Calculated properties

crystal & case & method & remark & result \\
\hline
an O vacancy with 2 Al in place of 2 Hf beside it near the interface of amorphous HfO2 on amorphous SiO2 & 1.2 Å into the amorphous HfO2 from interface 1 & TASK & one site in one model; one charge is only metastable; the glass itself may hold the carrier; a nearby site is lower; a lower state of another sort isn't counted; includes a wider rearrangement of the stack; involves a charge at which the stack's own anions bond to each other; the same calculation in HSE06 missed its lab check & thermodynamic charge-state transition energy (+2/0) measured from the valence band top of amorphous HfO$_{2}$ -0.52 eV \\
O interstitial near the amorphous HfO$_{2}$/amorphous Al$_{2}$O$_{3}$ interface & 4.4 Å into the amorphous HfO2 from interface 2, bonded to 1 Hf + 2 O at charge +2, bonded to 3 Hf at charge -2 & HISS & one site in one model; the glass itself may hold the carrier; the same calculation in HSE06 missed its lab check & thermodynamic charge-state transition energy (+2/+1) measured from the valence band top of amorphous HfO$_{2}$ 0.32 eV \\